Simulation summary

HSE06 (partly with r2SCAN force constants) + T-matrix and Boltzmann transport run on wurtzite ZnO, point defect Fe_Zn, charge state +1, 5 unpaired electrons, free-carrier scattering neglected, defect concentration 1 × 10²⁰ cm⁻³ (remark: the same calculation in r2SCAN missed its lab check on dopants that give free carriers; the defect's scattering is probably a little low; leaves out scattering by the defect's spin or reorientation; the longest shear waves are probably too slow) finished: mean phonon-defect scattering rate τ⁻¹ at a frequency of 0.5 THz = 0.0029 ns⁻¹, mean phonon-defect scattering rate τ⁻¹ at a frequency of 1 THz = 0.045 ns⁻¹
HSE06 (partly with r2SCAN force constants) + T-matrix and Boltzmann transport run on alpha-Al2O3, point defect Ni_Al, charge state -1, 2 unpaired electrons, free-carrier scattering neglected, defect concentration 1 × 10²⁰ cm⁻³ (remark: the same calculation in r2SCAN missed its lab check on dopants that give free carriers; the defect's scattering is probably a little low; leaves out scattering by the defect's spin or reorientation) finished: mean phonon-defect scattering rate τ⁻¹ at a frequency of 2 THz = 0.20 ns⁻¹, mean phonon-defect scattering rate τ⁻¹ at a frequency of 3 THz = 1.3 ns⁻¹, mean phonon-defect scattering rate τ⁻¹ at a frequency of 4 THz = 6.0 ns⁻¹, mean phonon-defect scattering rate τ⁻¹ at a frequency of 6 THz = 97 ns⁻¹, mean phonon-defect scattering rate τ⁻¹ at a frequency of 8 THz = 98 ns⁻¹, mean phonon-defect scattering rate τ⁻¹ at a frequency of 12 THz = 93 ns⁻¹
r2SCAN + T-matrix and Boltzmann transport run on AlSb (F-43m), V_Al, N_defect = 1e20 cm^-3, charge state -3, free-carrier scattering omitted (remark: this method missed its lab check on dopants that give free carriers; the defect's scattering is probably a little low; the change in the bonds probably reaches beyond the atoms calculated; a lower structure may have been missed; this charge state may not be the stable one) finished: mean phonon-defect scattering rate τ⁻¹ at a frequency of 0.5 THz = 0.21 ns⁻¹, mean phonon-defect scattering rate τ⁻¹ at a frequency of 1 THz = 4.5 ns⁻¹, mean phonon-defect scattering rate τ⁻¹ at a frequency of 1.5 THz = 45 ns⁻¹, mean phonon-defect scattering rate τ⁻¹ at a frequency of 2 THz = 83 ns⁻¹, mean phonon-defect scattering rate τ⁻¹ at a frequency of 3 THz = 73 ns⁻¹
HSE06 (partly with r2SCAN force constants) + T-matrix and Boltzmann transport run on beta-Ga2O3, point defect Sn_Ga, 1×10²⁰ defects per cm³ on octahedral gallium sites, each of charge +1, ignoring scattering by free electrons and holes (remark: the same calculation in r2SCAN missed its lab check on dopants that give free carriers; the defect's scattering is probably a little low; the longest shear waves are probably too slow) finished: mean phonon-defect scattering rate τ⁻¹ at a frequency of 1 THz = 0.082 ns⁻¹
PBEsol (partly with r2SCAN force constants) + T-matrix and Boltzmann transport run on rutile SnO2, erbium dopant on a tin site, defects of charge -1 at 1 × 10²⁰ cm⁻³, no scattering by free electrons or holes (remark: the same calculation in r2SCAN missed its lab check on dopants that give free carriers; the defect's scattering is probably a little low) finished: mean phonon-defect scattering rate τ⁻¹ at a frequency of 1.5 THz = 3.2 ns⁻¹, mean phonon-defect scattering rate τ⁻¹ at a frequency of 2 THz = 86 ns⁻¹, mean phonon-defect scattering rate τ⁻¹ at a frequency of 3 THz = 47 ns⁻¹, mean phonon-defect scattering rate τ⁻¹ at a frequency of 4 THz = 39 ns⁻¹, mean phonon-defect scattering rate τ⁻¹ at a frequency of 6 THz = 65 ns⁻¹, mean phonon-defect scattering rate τ⁻¹ at a frequency of 8 THz = 44 ns⁻¹
PBEsol (partly with r2SCAN force constants) + T-matrix and Boltzmann transport run on cubic BAs, point defect Mg_B, N_defect = 1e20 cm^-3, charge state -1, free-carrier scattering omitted (remark: the same calculation in r2SCAN missed its lab check on dopants that give free carriers) finished: mean phonon-defect scattering rate τ⁻¹ at a frequency of 1.5 THz = 0.89 ns⁻¹, mean phonon-defect scattering rate τ⁻¹ at a frequency of 2 THz = 4.0 ns⁻¹, mean phonon-defect scattering rate τ⁻¹ at a frequency of 3 THz = 230 ns⁻¹, mean phonon-defect scattering rate τ⁻¹ at a frequency of 4 THz = 120 ns⁻¹, mean phonon-defect scattering rate τ⁻¹ at a frequency of 6 THz = 71 ns⁻¹, mean phonon-defect scattering rate τ⁻¹ at a frequency of 8 THz = 56 ns⁻¹
PBEsol (partly with r2SCAN force constants) + T-matrix and Boltzmann transport run on ZnInGaO4 (R3m), V_O, ordered model, O site with 1 Ga and 3 In neighbors, q = +2, defect density 1e20 cm⁻³, without phonon-carrier scattering (remark: the same calculation in r2SCAN missed its lab check on dopants that give free carriers; the defect's scattering is probably a little low; the real, disordered material conducts heat much less well; a lower structure may have been missed; this charge state may not be the stable one) finished: mean phonon-defect scattering rate τ⁻¹ at a frequency of 0.5 THz = 0.025 ns⁻¹, mean phonon-defect scattering rate τ⁻¹ at a frequency of 1 THz = 0.42 ns⁻¹, mean phonon-defect scattering rate τ⁻¹ at a frequency of 1.5 THz = 2.4 ns⁻¹, mean phonon-defect scattering rate τ⁻¹ at a frequency of 2 THz = 27 ns⁻¹, mean phonon-defect scattering rate τ⁻¹ at a frequency of 3 THz = 46 ns⁻¹, mean phonon-defect scattering rate τ⁻¹ at a frequency of 4 THz = 82 ns⁻¹
PBEsol (partly with r2SCAN force constants) + T-matrix and Boltzmann transport run on 4H-SiC (P63mc), O on C's site, 4H polytype, hexagonal (h) C site, charge +2, no free-carrier scattering, 1e20 defects/cm³ (remark: the same calculation in r2SCAN missed its lab check on dopants that give free carriers; the defect's scattering is probably a little low) finished: mean phonon-defect scattering rate τ⁻¹ at a frequency of 2 THz = 0.15 ns⁻¹, mean phonon-defect scattering rate τ⁻¹ at a frequency of 3 THz = 0.95 ns⁻¹, mean phonon-defect scattering rate τ⁻¹ at a frequency of 4 THz = 4.5 ns⁻¹, mean phonon-defect scattering rate τ⁻¹ at a frequency of 6 THz = 160 ns⁻¹, mean phonon-defect scattering rate τ⁻¹ at a frequency of 8 THz = 55 ns⁻¹, mean phonon-defect scattering rate τ⁻¹ at a frequency of 12 THz = 55 ns⁻¹
r2SCAN + T-matrix and Boltzmann transport run on C (Fd-3m), Fe on C's site, neutral, 1e20 defects/cm³ (remark: this method missed its lab check) finished: mean phonon-defect scattering rate τ⁻¹ at a frequency of 4 THz = 1.0 ns⁻¹, mean phonon-defect scattering rate τ⁻¹ at a frequency of 6 THz = 11 ns⁻¹, mean phonon-defect scattering rate τ⁻¹ at a frequency of 8 THz = 270 ns⁻¹, mean phonon-defect scattering rate τ⁻¹ at a frequency of 12 THz = 90 ns⁻¹, mean phonon-defect scattering rate τ⁻¹ at a frequency of 16 THz = 100 ns⁻¹, mean phonon-defect scattering rate τ⁻¹ at a frequency of 24 THz = 100 ns⁻¹
HSE06 (partly with r2SCAN force constants) + T-matrix and Boltzmann transport run on monoclinic ZrO2 (P21/c), point defect As_Zr, N_defect = 1e20 cm^-3, charge state -1, free-carrier scattering omitted (remark: the same calculation in r2SCAN missed its lab check on dopants that give free carriers; the defect's scattering is probably a little low; the host's anharmonic force constants fit less well than usual) finished: mean phonon-defect scattering rate τ⁻¹ at a frequency of 1.5 THz = 0.83 ns⁻¹, mean phonon-defect scattering rate τ⁻¹ at a frequency of 2 THz = 2.9 ns⁻¹, mean phonon-defect scattering rate τ⁻¹ at a frequency of 3 THz = 23 ns⁻¹, mean phonon-defect scattering rate τ⁻¹ at a frequency of 4 THz = 58 ns⁻¹, mean phonon-defect scattering rate τ⁻¹ at a frequency of 6 THz = 77 ns⁻¹, mean phonon-defect scattering rate τ⁻¹ at a frequency of 8 THz = 100 ns⁻¹
HSE06 (partly with r2SCAN force constants) + T-matrix and Boltzmann transport run on zinc-blende InP (F-43m), point defect N_P, charge state 0, 1×10²⁰ defects per cm³ (remark: the same calculation in r2SCAN missed its lab check) finished: mean phonon-defect scattering rate τ⁻¹ at a frequency of 0.5 THz = 0.0060 ns⁻¹, mean phonon-defect scattering rate τ⁻¹ at a frequency of 1 THz = 0.19 ns⁻¹, mean phonon-defect scattering rate τ⁻¹ at a frequency of 1.5 THz = 2.7 ns⁻¹, mean phonon-defect scattering rate τ⁻¹ at a frequency of 2 THz = 21 ns⁻¹, mean phonon-defect scattering rate τ⁻¹ at a frequency of 3 THz = 81 ns⁻¹
HSE06 (partly with r2SCAN force constants) + T-matrix and Boltzmann transport run on MgO (Fm-3m), Ni on Mg's site, charge +2, no free-carrier scattering, 1e20 defects/cm³ (remark: the same calculation in r2SCAN missed its lab check on dopants that give free carriers; the defect's scattering is probably a little low) finished: mean phonon-defect scattering rate τ⁻¹ at a frequency of 2 THz = 0.23 ns⁻¹, mean phonon-defect scattering rate τ⁻¹ at a frequency of 3 THz = 1.3 ns⁻¹, mean phonon-defect scattering rate τ⁻¹ at a frequency of 4 THz = 5.9 ns⁻¹, mean phonon-defect scattering rate τ⁻¹ at a frequency of 6 THz = 84 ns⁻¹, mean phonon-defect scattering rate τ⁻¹ at a frequency of 8 THz = 100 ns⁻¹, mean phonon-defect scattering rate τ⁻¹ at a frequency of 12 THz = 150 ns⁻¹
PBEsol (partly with r2SCAN force constants) + T-matrix and Boltzmann transport run on w-AlN, point defect Pd_Al, defect conc. 1E20/cm³, zero charge, 3 unpaired e⁻ (remark: the same calculation in r2SCAN missed its lab check; leaves out scattering by the defect's spin or reorientation) finished: mean phonon-defect scattering rate τ⁻¹ at a frequency of 2 THz = 5.4 ns⁻¹, mean phonon-defect scattering rate τ⁻¹ at a frequency of 3 THz = 600 ns⁻¹, mean phonon-defect scattering rate τ⁻¹ at a frequency of 4 THz = 85 ns⁻¹, mean phonon-defect scattering rate τ⁻¹ at a frequency of 6 THz = 56 ns⁻¹, mean phonon-defect scattering rate τ⁻¹ at a frequency of 8 THz = 92 ns⁻¹, mean phonon-defect scattering rate τ⁻¹ at a frequency of 12 THz = 100 ns⁻¹
r2SCAN + T-matrix and Boltzmann transport run on monoclinic HfO2 (P21/c), point defect Y_Hf, N_defect = 1e20 cm^-3, charge state -1, free-carrier scattering omitted (remark: this method missed its lab check on dopants that give free carriers; the defect's scattering is probably a little low; the host's anharmonic force constants fit less well than usual) finished: mean phonon-defect scattering rate τ⁻¹ at a frequency of 1.5 THz = 0.75 ns⁻¹, mean phonon-defect scattering rate τ⁻¹ at a frequency of 2 THz = 2.1 ns⁻¹, mean phonon-defect scattering rate τ⁻¹ at a frequency of 3 THz = 12 ns⁻¹, mean phonon-defect scattering rate τ⁻¹ at a frequency of 4 THz = 44 ns⁻¹, mean phonon-defect scattering rate τ⁻¹ at a frequency of 6 THz = 51 ns⁻¹, mean phonon-defect scattering rate τ⁻¹ at a frequency of 8 THz = 86 ns⁻¹
r2SCAN + T-matrix and Boltzmann transport run on diamond cubic Si (Fd-3m), interstitial N, neutral, 1 unpaired electron, 1e20 defects/cm³ (remark: this method missed its lab check; leaves out scattering by the defect's spin or reorientation) finished: mean phonon-defect scattering rate τ⁻¹ at a frequency of 1 THz = 0.054 ns⁻¹, mean phonon-defect scattering rate τ⁻¹ at a frequency of 1.5 THz = 0.31 ns⁻¹, mean phonon-defect scattering rate τ⁻¹ at a frequency of 2 THz = 1.3 ns⁻¹, mean phonon-defect scattering rate τ⁻¹ at a frequency of 3 THz = 30 ns⁻¹, mean phonon-defect scattering rate τ⁻¹ at a frequency of 4 THz = 110 ns⁻¹, mean phonon-defect scattering rate τ⁻¹ at a frequency of 6 THz = 92 ns⁻¹
r2SCAN + T-matrix and Boltzmann transport run on bixbyite In2O3, point defect Ga_In, In site with S6 symmetry, neutral charge state, defect concentration 1 × 10²⁰ cm⁻³ (remark: this method missed its lab check) finished: mean phonon-defect scattering rate τ⁻¹ at a frequency of 0.5 THz = 0.0046 ns⁻¹, mean phonon-defect scattering rate τ⁻¹ at a frequency of 1 THz = 0.076 ns⁻¹, mean phonon-defect scattering rate τ⁻¹ at a frequency of 1.5 THz = 0.43 ns⁻¹, mean phonon-defect scattering rate τ⁻¹ at a frequency of 2 THz = 1.6 ns⁻¹, mean phonon-defect scattering rate τ⁻¹ at a frequency of 3 THz = 17 ns⁻¹, mean phonon-defect scattering rate τ⁻¹ at a frequency of 4 THz = 24 ns⁻¹
PBEsol (partly with r2SCAN force constants) + T-matrix and Boltzmann transport run on hexagonal GaN, point defect As_Ga, N_defect = 1e20 cm^-3, charge state +2, free-carrier scattering omitted (remark: the same calculation in r2SCAN missed its lab check on dopants that give free carriers; the defect's scattering is probably a little low) finished: mean phonon-defect scattering rate τ⁻¹ at a frequency of 1 THz = 0.0085 ns⁻¹, mean phonon-defect scattering rate τ⁻¹ at a frequency of 1.5 THz = 0.049 ns⁻¹, mean phonon-defect scattering rate τ⁻¹ at a frequency of 2 THz = 0.18 ns⁻¹, mean phonon-defect scattering rate τ⁻¹ at a frequency of 3 THz = 1.4 ns⁻¹, mean phonon-defect scattering rate τ⁻¹ at a frequency of 4 THz = 9.1 ns⁻¹, mean phonon-defect scattering rate τ⁻¹ at a frequency of 6 THz = 32 ns⁻¹
r2SCAN + T-matrix and Boltzmann transport run on zinc-blende GaAs, point defect Si_As, N_defect = 1e20 cm^-3, charge state -1, free-carrier scattering omitted (remark: this method missed its lab check on dopants that give free carriers; the defect's scattering is probably a little low) finished: mean phonon-defect scattering rate τ⁻¹ at a frequency of 0.5 THz = 0.0056 ns⁻¹, mean phonon-defect scattering rate τ⁻¹ at a frequency of 1 THz = 0.10 ns⁻¹, mean phonon-defect scattering rate τ⁻¹ at a frequency of 1.5 THz = 0.71 ns⁻¹, mean phonon-defect scattering rate τ⁻¹ at a frequency of 2 THz = 5.9 ns⁻¹, mean phonon-defect scattering rate τ⁻¹ at a frequency of 3 THz = 19 ns⁻¹, mean phonon-defect scattering rate τ⁻¹ at a frequency of 4 THz = 5.2 ns⁻¹
HSE06 (partly with r2SCAN force constants) + T-matrix and Boltzmann transport run on BN (F-43m), point defect Sn_B, N_defect = 1e20 cm^-3, charge state +1, free-carrier scattering omitted (remark: the same calculation in r2SCAN missed its lab check on dopants that give free carriers; the defect's scattering is probably a little low; from a small supercell, whose images affect the defect strongly) finished: mean phonon-defect scattering rate τ⁻¹ at a frequency of 3 THz = 3.6 ns⁻¹, mean phonon-defect scattering rate τ⁻¹ at a frequency of 4 THz = 27 ns⁻¹, mean phonon-defect scattering rate τ⁻¹ at a frequency of 6 THz = 780 ns⁻¹, mean phonon-defect scattering rate τ⁻¹ at a frequency of 8 THz = 99 ns⁻¹, mean phonon-defect scattering rate τ⁻¹ at a frequency of 12 THz = 72 ns⁻¹, mean phonon-defect scattering rate τ⁻¹ at a frequency of 16 THz = 100 ns⁻¹
PBEsol (partly with r2SCAN force constants) + T-matrix and Boltzmann transport run on zinc-blende AlAs (F-43m), point defect Mg_Al, N_defect = 1e20 cm^-3, charge state -1, free-carrier scattering omitted (remark: the same calculation in r2SCAN missed its lab check on dopants that give free carriers; the defect's scattering is probably a little low) finished: mean phonon-defect scattering rate τ⁻¹ at a frequency of 0.5 THz = 0.013 ns⁻¹, mean phonon-defect scattering rate τ⁻¹ at a frequency of 1 THz = 0.25 ns⁻¹, mean phonon-defect scattering rate τ⁻¹ at a frequency of 1.5 THz = 2.3 ns⁻¹, mean phonon-defect scattering rate τ⁻¹ at a frequency of 2 THz = 43 ns⁻¹, mean phonon-defect scattering rate τ⁻¹ at a frequency of 3 THz = 40 ns⁻¹, mean phonon-defect scattering rate τ⁻¹ at a frequency of 4 THz = 31 ns⁻¹